DFT results

ruthenium aluminide (space group Pm-3m), substitutional Ga impurity at the Al site by PBEsol (remark: not checked against measurements) => E_f − E_f,min for Ga sites, Ru-rich limit bounded by zero native defect formation energy 0.00 eV, E_f − E_f,min for Ga sites, Al-rich limit bounded by zero native defect formation energy 0.39 eV, defect formation energy relative to the lowest-energy Ga site, with chemical potentials halfway between their extremes 0.00 eV
the reaction O2* → 2 O* on Rh(111) precovered with 11.9 O per nm², 1.01 nm² cell by optB88-vdW//rev-vdW-DF2 (remark: the same calculation in rev-vdW-DF2 missed its lab check on clean surfaces' barriers; any barrier to entering the layer is left out) => transition-state energy relative to the gas-phase reactant 0.02 eV
lutetium-doped ZrO2 in the polar Pca2_1 phase, Lu on 12.5% of cation sites with compensating V_O on 3.12% of O sites, stress-free, one quasi-random Zr28Lu4O62 cell by r2SCAN+rVV10 (remark: not checked against measurements) => mean optical dielectric constant 4.89
H2O on the GaN(0001) surface with three F atoms per four top-layer Ga, coverage 0.95 per nm², intact by r2SCAN+rVV10 (remark: not checked against measurements; the slab has an unscreened polarization field; a bond of the surface opens) => electronic adsorption energy ΔE_ads, exothermic negative -1.94 eV
TiF2 on the silicon-terminated (021) surface of C49-phase TiSi2 (lattice parameters a < c < b) by rev-vdW-DF2 (remark: the surface itself rearranges) => q_Bader(ads) 0.25 e, ΔWF on adsorption, 1.36 nm² per adsorbate 0.20 eV, highest harmonic wavenumber of the adsorbate 692 cm^-1
LiRhIn2 (space group Fm-3m) by r²SCAN (remark: not checked against measurements) => G/A (ballistic) across (001) 0.804 ×10¹⁵ S/m², G/A (ballistic) across (110) 0.770 ×10¹⁵ S/m², G/A (ballistic) across (111) 0.802 ×10¹⁵ S/m², average Sharvin conductance per unit area over all plane orientations 0.792 ×10¹⁵ S/m²
gadolinium-doped wurtzite GaN (16.7% of cation sites), (0001) film at -2% biaxial strain, one quasi-random Ga40Gd8N48 cell by r2SCAN+rVV10 (remark: the same calculation in HSE06 missed its lab check; 4f levels left out) => theoretical band gap (counting any defect levels) 2.25 eV
(2×2)-O/Ru(0001) (0.25 ML, hcp hollow), Si atom (bonded to 3 H and N, and to Ru of the surface) of intact adsorbed SiH3(NiPr2), coverage 0.99 per nm² by PBEsol ΔSCF on r2SCAN+rVV10 geometries (remark: its lab check passed, but had no case like this; at best metastable, as a reacted form is lower) => Si 2p3/2 core-level binding energy relative to E_F (calibrated against one experimental peak) 100.47 eV
AlN(10-10), with one NH2 on each top Al and one H on each top N, reaction N-AlCl2* + NH3 → N-AlCl(NH2)* + HCl (co-reactant's ligand exchange; following N-H* + AlCl3 → N-AlCl2* + HCl; the grafted Al is bonded to one N and two NH2 of the surface), 0.93 nm² cell by ωB97M-V//r2SCAN+rVV10 (remark: not checked against measurements) => energy of adsorption before reaction, with negative values for bound states -0.50 eV, energy of reaction between isolated reactants and isolated products 1.04 eV, energy change from separated reactants to products still adsorbed on the surface -0.03 eV, desorption energy of the gaseous product 1.07 eV
H2O2 oxidation of the Ge–Ge linkage of GeH(OH)2-GeH3 (a molecular model of germanium) in water, 3 further explicit waters, etchant at 1 mol/L, multistep oxidation by PBE0-D3(BJ)/SMD//B3LYP-D4 (remark: this method missed its lab check) => reactant-complex free energy at 25 °C, referenced to the free reactants 15.4 kJ mol⁻¹, G_rel of the intermediate (adduct, 25 °C, separated reactants as reference) 82.4 kJ mol⁻¹, Gibbs free energy of TS2 (Ge–O bond formation, Ge–Ge and O–O bond cleavage) relative to the separated reactants at 25 °C 126.5 kJ mol⁻¹, free energy of the product complex with respect to the isolated reactants at 25 °C -348.4 kJ mol⁻¹
(109)[010] symmetric tilt GB in C11b-structured WSi2 by PBEsol (remark: not checked against measurements) => work of separation into two free surfaces 3.71 J/m^2
Al_Ni substitutional defect at the (011) twin boundary of MnP-type NiSi, 1.51 solute atoms per nm² by RPBE (remark: not checked against measurements) => segregation energy from the same sort of site in bulk NiSi (negative if bound) at the most stable site -0.58 eV
tetragonal P42/nmc ZrO2 with Gd substituting 12.5% of the cation sites and charge-compensating vacancies on 3.12% of the O sites, clamped to the polar phase's (111) plane at 0% biaxial strain, in its own lowest orientation, one quasi-random Zr28Gd4O62 cell by PBEsol (remark: not checked against measurements; the tetragonal cell is distorted, and is tetragonal only on average; 4f levels left out) => theoretical band gap (counting any defect levels) 3.84 eV
amorphous oxide with a metal composition of In:Ga:Zn = 1:1:4, O atom (bonded to 1 In, 1 Ga and 1 Zn; 3.32 Å from the defect) at interstitial H (charge -1; as H on metal; nearest metals Ga at 1.6 Å, Zn at 2.6 Å, Zn at 2.9 Å, Zn at 3.0 Å and Zn at 3.0 Å) by r²SCAN (remark: such values missed their lab check; a learned potential made the glass; usually not the lowest form at this charge) => ¹⁷O quadrupolar coupling constant C_Q 5.30 MHz, quadrupolar asymmetry 0.42
SiFI3 on the Si-terminated (111) surface of CoSi2 by rev-vdW-DF2 (remark: this method missed its lab check) => adsorbate binding energy (negative = attractive) -0.66 eV, ΔE_form (ref. HF(g), SiH4(g), HI(g), H2(g)) -3.83 eV
Si–N bond-breaking reaction between HF2⁻ and a cluster mimicking silicon nitride (Si(NH2)F2-N(SiH3)2) under aqueous conditions, 3 further explicit waters, etchant at 1 mol/L, associative path by LC-ωPBE-D3(BJ)/SMD//B3LYP-D4 (remark: this method missed its lab check) => reactant-complex free energy at 25 °C, referenced to the free reactants 31.7 kJ mol⁻¹, free energy of the Si–F bond-forming transition state TS1 relative to the isolated reactants at 25 °C 38.1 kJ mol⁻¹, ΔG of the first intermediate (adduct) vs. separated reactants at 25 °C 3.1 kJ mol⁻¹, free energy of the second transition state (2 hydrogen transfers) with respect to the isolated reactants at 25 °C 10.8 kJ mol⁻¹, second-intermediate free energy referenced to the free reactants (adduct, 25 °C) -30.4 kJ mol⁻¹, Gibbs free energy of TS3 (Si-O bond formation) relative to the separated reactants at 25 °C -3.8 kJ mol⁻¹